Computed values

1. bare Mo(110), surface Mo atom (bonded to 10 Mo, and to C of the adsorbate; level with the adsorbate-free surface's top heavy atom) beside the adsorbed product of the step Me* → CH2* + H* (earlier: Me is adsorbed alone), coverage 0.89 per nm²: r2SCAN on r2SCAN+rVV10 geometries (remark: the product may have lower forms) Bader charge of Mo (ground state) 0.23 e, Bader charge of Mo (with the core hole, counting its charge) -0.23 e
2. an extra Mo atom in amorphous W2N, relaxed from the largest voids, mean over sites: r2SCAN meta-GGA (remark: a learned potential made the glass) Bader charge of Mo (at rest) 1.00 e, Bader volume of Mo (at rest) 13.6 Å³, magnetic moment of Mo (at rest) 0.0 μB, distance from Mo to its nearest atom (at rest) 2.02 Å
3. one Mo atom on free-standing graphene with a divacancy whose 4 rim atoms are alternately substituted by N and O, in its adsorbed configuration: r2SCAN+rVV10 Bader charge of Mo 1.40 e, shortest Mo-N distance 2.03 Å, shortest Mo-O distance 2.06 Å
4. single Mo adatom on freestanding single-layer h-BN with an B-centred tetravacancy (central B and its three neighbours removed), in its adsorbed configuration: r2SCAN+rVV10 Bader charge of Mo 0.57 e, Hirshfeld moment of Mo 1.80 μB, net spin moment 2 μB, shortest Mo-B distance 2.05 Å, shortest Mo-N distance 2.21 Å
5. H-free amorphous silicon oxycarbide (9% C) with one extra Mo atom, charge state 0, averaged over cells: r2SCAN meta-GGA (remark: the glass is a bond-switching model) Bader charge of Mo (at the start of migration) 1.08 e, net spin moment (at the start of migration) 4 μB, distance from Mo to its nearest atom (at the start of migration) 2.04 Å, strain energy of the glass (at the start of migration) 4.12 eV
6. gaseous bis(benzene)molybdenum (Mo(C6H6)2), Mo atom (bonded to 12 C), isolated molecule: r2SCAN on r2SCAN+rVV10 geometries Bader charge of Mo (ground state) 0.99 e, Bader charge of Mo (with the core hole, counting its charge) 0.83 e
7. monoclinic HfO2(010) between Mo(110) electrodes, Mo atom (bonded to 1 O at 2.07 Å and 9 Mo at 2.57 to 3.18 Å; in the electrode's outer plane) in a stack: r2SCAN meta-GGA (remark: one small model of the interface) Bader charge of Mo (ground state) 0.28 e
8. ZrB2 (space group P6/mmm), Mo migration by the interstitial mechanism: r2SCAN meta-GGA Bader charge of Mo (at the transition state) -0.23 e, magnetic moment of Mo (at the transition state) 0.0 μB, relaxation volume (at the transition state) 27.9 Å³, shortest Mo-B distance (at the transition state) 1.89 Å, shortest Mo-Zr distance (at the transition state) 2.12 Å
9. amorphous Si₃N₄ bearing 4.3 NH₂ groups and 4.3 NH groups per square nanometer, Mo atom (in C6MoO6; bonded to 6 C) of reacted Mo(CO)6 (turned into C6H2MoNO6 (with NH2 from the slab, on Si)), surface coverage 0.86 nm⁻²: r2SCAN on r2SCAN+rVV10 geometries (remark: one small patch, and a learned potential made the glass; the surface is metastable, as it has a lower form; other products may be lower) Bader charge of Mo (ground state) 1.39 e, Bader charge of Mo (with the core hole, counting its charge) 1.09 e, adsorbate's gain of Bader electrons with the core hole (which overstates the charge transfer) 0.13
10. additional Mo atom in carbon-doped oxide (SiCOH) with one methyl per Si atom, charge state +1, averaged over the lowest-energy site in each cell: r2SCAN meta-GGA (remark: the glass is a bond-switching model) Bader charge of Mo 1.28 e, net spin moment 3.7 μB
11. (001)-oriented monoclinic ZrO₂ after surface hydroxylation (7.5 × 10¹⁴ OH/cm² in bridging sites), Mo atom (in ClMoO2; bonded to 2 O and Cl, and to 3 O of the surface) of the adsorbed product of the step O-H* + MoO2Cl2 → O-MoO2Cl* + HCl, surface coverage 0.93 nm⁻²: r2SCAN on r2SCAN+rVV10 geometries (remark: the product may have lower forms; less sure, as electrons probably drifted into a level that the hole pulls down) Bader charge of Mo (with the core hole, counting its charge) 2.37 e, adsorbate's gain of Bader electrons with the core hole (which overstates the charge transfer) 0.58
12. molybdenum interstitial in amorphous TiO₂, charge state +3, averaged over the lowest-energy site in each cell: r2SCAN meta-GGA (remark: a learned potential made the glass) Bader charge of Mo 2.10 e, net spin moment 1.7 μB
13. TiSi₂ (space group Fddd), Mo atom occupying a Si lattice site (MoSi): r2SCAN meta-GGA Bader charge of Mo -0.15 e, magnetic moment of Mo 0.0 μB, relaxation volume 5.5 Å³, shortest Mo-Ti distance 2.56 Å, shortest Mo-Si distance 2.61 Å
14. hydroxylated α-cristobalite SiO₂(101) (single silanols, 4.9 OH/nm²), Mo atom (in Cl3HMoO; bonded to O and 3 Cl, and to O of the surface) of the adsorbed product of the step O-MoCl4* + H2O → O-MoCl3(OH)* + HCl (earlier: MoCl5 binds at O-H and loses Cl as HCl), surface coverage 0.61 nm⁻²: r2SCAN on r2SCAN+rVV10 geometries (remark: the product may have lower forms) Bader charge of Mo (ground state) 2.30 e, Bader charge of Mo (with the core hole, counting its charge) 2.02 e, local spin moment of Mo (ground state) 0.83 μB, local spin moment of Mo (with the core hole) 0.74 μB, adsorbate's gain of Bader electrons with the core hole (which overstates the charge transfer) 0.40
15. Mo interstitial in a-SiBCN with 8% H, charge state +4, averaged over the lowest-energy site in each cell: r2SCAN meta-GGA (remark: the glass is a bond-switching model; the guest binds to a flaw of the glass in some cells) Bader charge of Mo 1.72 e, net spin moment 1.3 μB
16. Cu (space group Fm-3m), Mo on Cu's site at the coherent twin boundary on (111): r2SCAN meta-GGA Bader charge of Mo (on the site nearest the fault plane) 0.57 e, distance from Mo to its nearest atom (on the site nearest the fault plane) 2.567 Å, Bader charge of Mo (far from the fault) 0.56 e, distance from Mo to its nearest atom (far from the fault) 2.568 Å, relaxation volume (far from the fault) 5.6 Å³
17. TaN (space group P-6m2), Mo migration by the interstitial mechanism: r2SCAN meta-GGA Bader charge of Mo (in the lowest state) 0.45 e, magnetic moment of Mo (in the lowest state) 0.0 μB, relaxation volume (in the lowest state) 29.0 Å³, shortest Mo-N distance (in the lowest state) 2.00 Å, shortest Mo-Ta distance (in the lowest state) 2.23 Å
18. pair of Mo(110) electrodes separated by amorphous Al₂O₃, Mo atom (bonded to 10 Mo at 2.56 to 3.20 Å and 1 Al at 2.57 Å; in the electrode's outer plane) in a stack: r2SCAN meta-GGA (remark: one small model of the interface; the stack has a lower, rebuilt form) Bader charge of Mo (ground state) -0.48 e
19. silicon (100) surface in the 2×1 reconstruction with one hydrogen atom bonded to each dimer atom, Mo atom (in C10H24MoN3; bonded to 3 N, and to Si of the surface) of the adsorbed product of the step Si-H* + Mo(NtBu)2(NMe2)2 → Si-Mo(NtBu)2(NMe2)* + HNMe2, surface coverage 0.85 nm⁻²: r2SCAN on r2SCAN+rVV10 geometries (remark: the product may have lower forms) Bader charge of Mo (ground state) 1.88 e, Bader charge of Mo (with the core hole, counting its charge) 1.43 e, adsorbate's gain of Bader electrons with the core hole (which overstates the charge transfer) 0.52
20. single Mo impurity in phosphosilicate glass at 1 P : 8 Si, charge state +3, averaged over the lowest-energy site in each cell: r2SCAN meta-GGA (remark: the glass is a bond-switching model) Bader charge of Mo 2.00 e, net spin moment 3 μB
21. 2H-MoS₂, Cl atom occupying a S lattice site paired with a H interstitial defect (Cl_S–Hᵢ), 2H polytype, at the measured lattice, charge 0, atom: Mo with 1 H at 1.62 Å and 5 S at 2.38 to 2.39 Å, 1.6 Å from the defect: r2SCAN meta-GGA Bader charge of Mo (ground state) 1.17 e, change in the Bader charge of Mo (from the perfect crystal) -0.07 e
22. bare GaAs(110), Mo atom (bonded to 2 O and 2 Cl, and to As of the surface) of intact adsorbed MoO2Cl2, coverage 0.74 per nm²: r2SCAN on r2SCAN+rVV10 geometries (remark: less sure, as electrons probably drifted into a level that the hole pulls down) Bader charge of Mo (with the core hole, counting its charge) 1.88 e, adsorbate's gain of Bader electrons with the core hole (which overstates the charge transfer) 0.88
23. single Mo atom on suspended pristine single-layer 1H-MoS₂, 4% biaxial tension applied, in its adsorbed configuration: r2SCAN+rVV10 Bader charge of Mo 0.93 e, shortest Mo-S distance 2.42 Å, shortest Mo-Mo distance 2.84 Å
24. molybdenum interstitial in amorphous Ti₄₂C₁₇N₄₁, optimized from starting points in the largest free-volume pockets, avg. over sites: r2SCAN meta-GGA (remark: a learned potential made the glass) Bader charge of Mo (at the easiest hop's saddle) 1.16 e, Bader volume of Mo (at the easiest hop's saddle) 15.0 Å³, magnetic moment of Mo (at the easiest hop's saddle) 0.3 μB, distance from Mo to its nearest atom (at the easiest hop's saddle) 2.02 Å